Relaxed structures from a DFT study of N on B's site at the perfect screw dislocation in BN (F-43m)

They can include metastable forms and reference structures, such as a clean host or a free molecule. Learned potentials proposed many of the starting structures, and made any amorphous part.

The defect in the perfect supercell (B287N289, charge +1, net moment 1 μB), relaxed in r2SCAN:
576
Lattice="13.2641 -12.5055 0 13.2641 12.5055 0 0 0 10.2107" pbc="T T T"
N 13.266 -10.943 0
B 14.742 -10.421 0
N 10.318 -8.862 0
N 14.742 -8.857 0
B 11.793 -8.339 0
B 16.215 -8.336 0.001
N 7.37 -6.777 -0.001
N 11.793 -6.776 0.001
N 16.218 -6.77 0.002
B 8.844 -6.255 0
B 13.266 -6.253 0.001
B 17.686 -6.25 0.008
N 8.844 -4.692 0
N 13.266 -4.69 0.001
N 17.682 -4.683 0.012
B 10.317 -4.171 0
B 14.736 -4.166 0.003
N 10.317 -2.607 0
N 14.736 -2.604 0.003
N 19.143 -2.593 0.025
B 7.37 -2.087 -0.001
B 11.789 -2.085 0
B 16.204 -2.079 0.007
N 11.789 -0.522 -0.001
N 16.208 -0.519 0.004
N 20.626 -0.52 0.011
N 25.055 -0.523 -0.001
B 0.005 0.002 -0.001
B 13.261 0 0
B 17.678 0.006 0.006
B 22.105 -0.001 0.007
N 4.424 1.564 -0.001
N 17.683 1.564 0.002
N 22.106 1.557 0.001
B 5.896 2.08 -0.001
B 19.157 2.085 0.003
B 23.582 2.082 0.001
N 5.898 3.65 -0.001
N 19.159 3.645 0
B 20.634 4.167 0
N 8.778 7.863 0.013
B 19.124 -4.144 0.057
B 20.599 -2.058 0.057
B 12.53 -10.421 1.277
N 12.53 -8.859 1.277
N 16.951 -8.857 1.277
B 9.581 -8.338 1.277
B 14.003 -8.337 1.277
N 9.582 -6.777 1.276
N 14.004 -6.774 1.277
N 18.423 -6.77 1.28
B 6.633 -6.254 1.276
B 11.055 -6.254 1.277
B 15.475 -6.252 1.28
B 19.888 -6.253 1.288
N 6.633 -4.692 1.275
N 11.055 -4.691 1.277
N 15.473 -4.688 1.281
N 19.881 -4.68 1.299
B 8.107 -4.171 1.276
B 12.527 -4.169 1.278
B 16.936 -4.162 1.291
B 21.337 -4.144 1.325
N 3.686 -2.606 1.274
N 8.107 -2.607 1.276
N 12.527 -2.606 1.277
N 16.941 -2.6 1.287
N 21.357 -2.593 1.299
B 5.16 -2.086 1.275
B 9.58 -2.087 1.276
B 13.997 -2.083 1.279
B 18.403 -2.07 1.299
B 22.842 -2.075 1.288
N 0.738 -0.521 1.275
N 5.16 -0.522 1.275
N 9.579 -0.522 1.275
N 13.999 -0.52 1.277
N 18.415 -0.515 1.286
N 22.842 -0.522 1.279
B 2.214 0 1.275
B 6.633 -0.003 1.275
B 11.052 -0.002 1.274
B 15.47 0.003 1.279
B 19.887 0.01 1.291
B 24.32 0.002 1.278
N 2.213 1.563 1.276
N 6.633 1.563 1.275
N 11.052 1.564 1.272
N 15.473 1.564 1.276
N 19.894 1.564 1.281
N 24.319 1.561 1.277
B 3.687 2.083 1.276
B 8.106 2.08 1.274
B 12.526 2.084 1.272
B 16.945 2.087 1.278
B 21.37 2.085 1.279
N 8.105 3.649 1.272
N 12.526 3.648 1.269
N 16.948 3.648 1.275
N 21.371 3.644 1.277
B 5.158 4.166 1.278
B 9.577 4.167 1.265
B 14.001 4.169 1.271
B 18.422 4.169 1.276
N 14 5.733 1.269
N 18.423 5.73 1.275
N 9.569 5.75 1.255
B 11.052 6.255 1.26
B 15.476 6.253 1.272
N 11.033 7.821 1.255
N 15.475 7.816 1.271
B 12.529 8.341 1.264
B 16.951 8.336 1.273
N 12.526 9.901 1.272
B 14.006 10.423 1.274
N 8.842 1.563 2.549
N 13.262 1.563 2.55
B 10.316 2.082 2.546
N 14.737 3.648 2.548
N 10.314 3.651 2.541
B 11.79 4.168 2.542
N 11.786 5.735 2.537
N 16.212 5.732 2.549
B 8.837 6.253 2.544
B 13.265 6.253 2.542
N 8.836 7.821 2.545
N 13.261 7.817 2.54
N 17.687 7.815 2.55
B 10.315 8.343 2.544
B 14.741 8.338 2.546
N 14.739 9.9 2.549
N 13.266 -10.943 2.553
B 14.74 -10.421 2.553
N 10.318 -8.86 2.553
N 14.74 -8.858 2.553
B 11.792 -8.337 2.553
B 16.212 -8.338 2.554
N 7.37 -6.776 2.552
N 11.793 -6.775 2.553
N 16.213 -6.772 2.555
B 8.844 -6.255 2.553
B 13.265 -6.253 2.554
B 17.681 -6.252 2.56
N 8.844 -4.692 2.553
N 13.264 -4.69 2.555
N 17.679 -4.686 2.563
B 5.897 -4.17 2.551
B 10.317 -4.17 2.553
B 14.733 -4.167 2.558
B 19.143 -4.161 2.576
N 5.896 -2.607 2.551
N 10.317 -2.607 2.553
N 14.734 -2.604 2.557
N 19.15 -2.598 2.568
N 23.578 -2.603 2.551
B 2.951 -2.084 2.55
B 7.37 -2.087 2.552
B 11.789 -2.085 2.553
B 16.202 -2.079 2.561
B 20.621 -2.07 2.576
N 2.949 -0.521 2.551
N 7.37 -0.522 2.551
N 11.789 -0.522 2.551
N 16.207 -0.518 2.558
N 20.628 -0.515 2.563
N 25.055 -0.521 2.552
B 0.004 0.001 2.552
B 4.423 -0.002 2.552
B 8.843 -0.003 2.551
B 13.261 0 2.552
B 17.677 0.007 2.561
B 22.105 0.005 2.559
N 4.423 1.563 2.552
N 17.682 1.566 2.556
N 22.107 1.562 2.555
B 5.896 2.082 2.552
B 14.736 2.086 2.551
B 19.156 2.088 2.557
B 23.582 2.085 2.554
N 5.896 3.648 2.552
N 19.159 3.647 2.554
B 7.367 4.165 2.552
B 16.211 4.17 2.55
B 20.634 4.168 2.554
N 7.366 5.735 2.551
B 17.687 6.252 2.55
B 11.794 10.425 2.551
B 12.53 -10.421 3.829
N 12.53 -8.859 3.83
N 16.95 -8.857 3.83
B 9.581 -8.338 3.83
B 14.003 -8.337 3.83
N 9.582 -6.776 3.829
N 14.003 -6.774 3.831
N 18.422 -6.772 3.832
B 6.633 -6.254 3.829
B 11.055 -6.254 3.83
B 15.474 -6.252 3.833
B 19.892 -6.253 3.833
N 6.633 -4.692 3.828
N 11.055 -4.691 3.83
N 15.474 -4.688 3.835
N 19.892 -4.686 3.837
B 8.107 -4.171 3.829
B 12.526 -4.169 3.831
B 16.941 -4.165 3.838
B 21.366 -4.165 3.824
N 3.686 -2.606 3.827
N 8.107 -2.607 3.828
N 12.526 -2.606 3.83
N 16.943 -2.602 3.837
N 21.366 -2.602 3.837
B 5.16 -2.086 3.828
B 9.579 -2.087 3.828
B 13.996 -2.083 3.832
B 18.412 -2.077 3.84
B 22.843 -2.08 3.832
N 0.738 -0.521 3.828
N 5.16 -0.522 3.828
N 9.579 -0.522 3.827
N 13.998 -0.52 3.83
N 18.418 -0.517 3.837
N 22.843 -0.521 3.831
B 2.214 0 3.828
B 6.633 -0.003 3.828
B 11.052 -0.002 3.826
B 15.469 0.003 3.832
B 19.891 0.006 3.838
B 24.32 0.002 3.83
N 2.213 1.563 3.829
N 6.633 1.563 3.828
N 11.053 1.562 3.823
N 15.472 1.565 3.829
N 19.894 1.564 3.834
N 24.319 1.562 3.83
B 3.686 2.083 3.829
B 8.106 2.081 3.826
B 12.526 2.083 3.824
B 16.945 2.088 3.831
B 21.37 2.086 3.832
N 8.106 3.648 3.825
N 12.526 3.648 3.82
N 16.947 3.648 3.829
N 21.371 3.645 3.83
B 5.158 4.167 3.83
B 9.58 4.164 3.818
B 14.001 4.169 3.823
B 18.422 4.169 3.829
N 9.58 5.73 3.81
N 14.001 5.732 3.819
N 18.423 5.731 3.828
B 11.056 6.251 3.814
B 15.477 6.253 3.823
N 11.056 7.817 3.81
N 15.476 7.816 3.822
B 12.533 8.338 3.818
B 16.951 8.336 3.825
N 12.528 9.901 3.824
B 14.005 10.422 3.826
N 13.266 -10.943 5.105
B 14.741 -10.421 5.105
N 10.318 -8.86 5.106
N 14.741 -8.858 5.106
B 11.793 -8.338 5.106
B 16.213 -8.337 5.106
N 7.37 -6.777 5.106
N 11.793 -6.775 5.107
N 16.214 -6.772 5.108
B 8.844 -6.255 5.106
B 13.266 -6.253 5.107
B 17.685 -6.252 5.108
N 8.844 -4.692 5.105
N 13.266 -4.69 5.109
N 17.687 -4.687 5.113
B 5.897 -4.17 5.104
B 10.317 -4.17 5.106
B 14.737 -4.167 5.11
B 19.156 -4.164 5.111
N 5.896 -2.607 5.104
N 10.317 -2.607 5.105
N 14.736 -2.604 5.109
N 19.156 -2.603 5.114
N 23.581 -2.606 5.103
B 2.951 -2.084 5.103
B 7.37 -2.087 5.104
B 11.788 -2.085 5.106
B 16.204 -2.08 5.11
B 20.629 -2.082 5.111
N 2.949 -0.521 5.104
N 7.369 -0.522 5.104
N 11.789 -0.521 5.104
N 16.208 -0.519 5.109
N 20.631 -0.523 5.113
N 25.055 -0.522 5.105
B 0.003 0.001 5.104
B 4.423 -0.001 5.104
B 8.842 -0.003 5.104
B 13.261 0.001 5.105
B 17.679 0.005 5.109
B 22.107 0.001 5.108
N 4.423 1.563 5.105
N 8.842 1.562 5.102
N 13.262 1.564 5.103
N 17.683 1.564 5.108
N 22.107 1.561 5.108
B 5.896 2.082 5.104
B 10.317 2.079 5.098
B 14.735 2.086 5.104
B 19.157 2.085 5.109
B 23.582 2.084 5.106
N 5.896 3.648 5.105
N 10.319 3.64 5.092
N 14.736 3.649 5.102
N 19.159 3.645 5.107
B 7.369 4.166 5.103
B 11.793 4.164 5.094
B 16.211 4.17 5.103
B 20.634 4.167 5.107
N 7.371 5.733 5.103
N 11.795 5.729 5.089
N 16.211 5.732 5.102
B 8.848 6.244 5.085
B 13.27 6.252 5.094
B 17.686 6.252 5.103
N 8.848 7.813 5.066
N 13.273 7.816 5.092
N 17.686 7.815 5.103
B 10.327 8.336 5.084
B 14.744 8.337 5.098
N 14.74 9.901 5.102
B 11.794 10.423 5.102
B 21.39 -4.182 6.349
N 11.084 7.812 6.35
B 12.53 -10.422 6.382
N 12.53 -8.859 6.383
N 16.952 -8.856 6.382
B 9.581 -8.339 6.383
B 14.004 -8.337 6.383
N 9.581 -6.777 6.382
N 14.005 -6.773 6.384
N 18.427 -6.77 6.384
B 6.633 -6.255 6.381
B 11.055 -6.254 6.383
B 15.478 -6.252 6.385
N 6.633 -4.692 6.381
N 11.055 -4.691 6.383
N 15.481 -4.688 6.388
N 19.907 -4.687 6.391
B 8.107 -4.171 6.381
B 12.527 -4.169 6.383
B 16.95 -4.163 6.385
N 3.686 -2.606 6.38
N 8.106 -2.607 6.381
N 12.527 -2.606 6.383
N 16.948 -2.603 6.388
N 21.372 -2.615 6.391
B 5.16 -2.086 6.38
B 9.579 -2.086 6.381
B 13.997 -2.083 6.384
B 18.412 -2.077 6.38
B 22.845 -2.085 6.38
N 0.739 -0.521 6.38
N 5.16 -0.522 6.381
N 9.579 -0.522 6.38
N 13.999 -0.52 6.383
N 18.42 -0.521 6.387
N 22.843 -0.526 6.384
B 2.214 0 6.381
B 6.633 -0.003 6.38
B 11.052 -0.002 6.38
B 15.47 0.003 6.383
B 19.892 -0.003 6.385
B 24.32 0 6.381
N 2.213 1.564 6.381
N 6.633 1.563 6.38
N 11.052 1.562 6.378
N 15.472 1.565 6.382
N 19.896 1.556 6.388
N 24.319 1.56 6.383
B 3.687 2.084 6.381
B 8.106 2.08 6.379
B 12.526 2.084 6.378
B 16.945 2.087 6.383
B 21.37 2.081 6.384
N 8.107 3.647 6.377
N 12.526 3.648 6.375
N 16.947 3.648 6.381
N 21.371 3.643 6.383
B 5.16 4.168 6.381
B 9.586 4.155 6.365
B 14.001 4.169 6.377
B 18.422 4.168 6.382
N 9.594 5.706 6.35
N 14.001 5.733 6.375
N 18.423 5.73 6.381
B 11.066 6.244 6.36
B 6.634 6.253 6.381
B 15.476 6.253 6.377
N 15.476 7.816 6.377
B 12.543 8.336 6.365
B 16.951 8.336 6.379
N 12.529 9.9 6.377
B 14.005 10.423 6.378
N 8.958 7.735 7.457
B 19.167 -4.145 7.641
B 20.614 -2.099 7.641
N 11.789 5.733 7.649
B 8.864 6.239 7.618
B 10.337 8.322 7.618
N 13.266 -10.943 7.658
B 14.742 -10.421 7.658
N 10.318 -8.863 7.659
N 14.743 -8.857 7.659
B 11.792 -8.339 7.659
B 16.216 -8.335 7.659
N 7.37 -6.777 7.658
N 11.793 -6.776 7.659
N 16.221 -6.769 7.662
B 8.844 -6.255 7.658
B 13.266 -6.253 7.66
B 17.693 -6.25 7.659
N 8.844 -4.692 7.658
N 13.267 -4.69 7.66
N 17.707 -4.684 7.673
B 5.897 -4.17 7.657
B 10.317 -4.171 7.658
B 14.738 -4.167 7.661
N 5.896 -2.607 7.657
N 10.317 -2.607 7.658
N 14.738 -2.604 7.661
N 19.157 -2.604 7.664
N 23.574 -2.616 7.656
B 2.951 -2.084 7.656
B 7.37 -2.087 7.657
B 11.789 -2.085 7.658
B 16.206 -2.08 7.662
N 2.95 -0.521 7.657
N 7.37 -0.522 7.657
N 11.789 -0.521 7.657
N 16.209 -0.519 7.661
N 20.636 -0.543 7.673
N 25.054 -0.525 7.658
B 0.004 0 7.657
B 4.424 -0.001 7.657
B 8.843 -0.003 7.656
B 13.261 0.001 7.658
B 17.679 0.004 7.661
B 22.107 -0.007 7.659
N 4.424 1.565 7.658
N 8.843 1.562 7.655
N 13.262 1.564 7.656
N 17.683 1.563 7.66
N 22.106 1.553 7.661
B 5.897 2.082 7.657
B 10.317 2.081 7.654
B 14.735 2.086 7.657
B 19.157 2.083 7.66
B 23.582 2.081 7.659
N 10.316 3.647 7.651
N 14.736 3.648 7.655
N 19.159 3.644 7.659
N 5.899 3.651 7.658
B 7.373 4.164 7.654
B 11.791 4.167 7.651
B 16.211 4.169 7.656
B 20.634 4.166 7.659
N 7.378 5.743 7.656
N 16.211 5.732 7.655
B 13.267 6.253 7.651
B 17.687 6.252 7.656
N 13.266 7.817 7.651
N 17.686 7.815 7.656
B 14.742 8.337 7.654
N 14.74 9.901 7.655
B 11.797 10.42 7.654
B 12.53 -10.423 8.934
N 12.529 -8.861 8.935
N 16.956 -8.852 8.935
B 9.581 -8.34 8.935
B 14.004 -8.337 8.935
N 9.581 -6.777 8.935
N 14.006 -6.773 8.936
N 18.44 -6.754 8.938
B 6.633 -6.255 8.934
B 11.055 -6.255 8.935
B 15.478 -6.251 8.936
N 6.633 -4.692 8.933
N 11.055 -4.691 8.935
N 15.48 -4.687 8.938
B 8.107 -4.171 8.934
B 12.527 -4.169 8.935
B 16.946 -4.162 8.942
N 3.686 -2.606 8.932
N 8.107 -2.607 8.934
N 12.527 -2.606 8.935
N 16.947 -2.602 8.941
B 5.16 -2.086 8.933
B 9.58 -2.087 8.934
B 13.998 -2.083 8.936
B 18.409 -2.074 8.946
B 22.871 -2.1 8.938
N 0.739 -0.521 8.933
N 5.16 -0.522 8.933
N 9.579 -0.522 8.933
N 13.999 -0.52 8.935
N 18.419 -0.521 8.94
N 22.832 -0.543 8.937
B 2.215 0.001 8.933
B 6.633 -0.003 8.933
B 11.052 -0.002 8.933
B 15.47 0.003 8.936
B 19.889 0 8.942
B 24.321 -0.005 8.934
N 2.215 1.565 8.934
N 6.633 1.563 8.933
N 11.052 1.563 8.931
N 15.473 1.564 8.934
N 19.895 1.557 8.937
N 24.316 1.555 8.935
B 3.689 2.085 8.934
B 8.107 2.079 8.931
B 12.526 2.084 8.931
B 16.945 2.086 8.935
B 21.37 2.081 8.936
N 8.106 3.648 8.931
N 12.526 3.648 8.929
N 16.948 3.647 8.933
N 21.371 3.642 8.935
B 5.165 4.168 8.934
B 9.58 4.164 8.926
B 14.001 4.169 8.93
B 18.422 4.168 8.934
N 9.575 5.742 8.921
N 14 5.733 8.929
N 18.423 5.73 8.933
B 6.656 6.233 8.938
B 11.055 6.252 8.924
B 15.476 6.253 8.93
N 11.043 7.817 8.921
N 15.475 7.816 8.931
B 12.532 8.339 8.925
B 16.951 8.336 8.932
N 12.528 9.9 8.931
B 14.007 10.423 8.931
N 19.909 -4.643 8.999
N 21.331 -2.633 8.999
N 21.264 -4.093 9.112
B 5.897 -4.17 10.209
N 5.896 -2.607 10.209
N 23.579 -2.605 10.209
B 2.951 -2.084 10.208
N 2.95 -0.521 10.209
N 7.37 -0.522 10.209
B 4.424 -0.001 10.21
B 8.843 -0.003 10.209
N 8.842 1.563 10.208
N 13.262 1.564 10.208
B 10.316 2.082 10.206
B 14.736 2.085 10.209
N 14.737 3.648 10.207
N 10.314 3.651 10.203
B 7.369 4.157 10.209
B 11.791 4.168 10.203
B 16.211 4.169 10.208
N 7.368 5.734 10.209
N 11.787 5.734 10.2
N 16.212 5.732 10.207
B 8.826 6.233 10.185
B 13.266 6.253 10.203
B 17.687 6.252 10.209
N 13.261 7.817 10.203
N 17.687 7.815 10.208
B 14.741 8.338 10.206
B 10.331 8.36 10.185
N 14.739 9.901 10.208
B 11.802 10.426 10.209
